- lutetium trifluoride (LuF3) (Pm-3m): rSCAN volume 19 Å³/atom
- L12 Pt3Fe: HSE (remark: not the ground state) density of states within about 0.4 eV of the Fermi level 0.365 states/eV per atom, spin polarisation near the Fermi level -20.78 %, largest spin moment on one atom 3.826 μB [measured: ordered moment = 3.3 μB (Cu3Au type, for Fe, 0 K, saturation moment)]
- Al4Ni2NbTa(010) slab (Cm), t_film = 5.6 Å: BEEF-vdW (remark: doubtful: it includes the strain energy of another functional's geometry) surface energy 2.0 J/m2
- KClF6 (R-3): PET-MAD-S 1.6+D3(BJ) (machine-learned potential) elastic constant C44 11.30 GPa, Poisson's ratio (Hill average) 0.233, longitudinal speed of sound in a polycrystal 3.827 km/s, transverse speed of sound in a polycrystal 2.259 km/s, elastic Debye temperature 312.9 K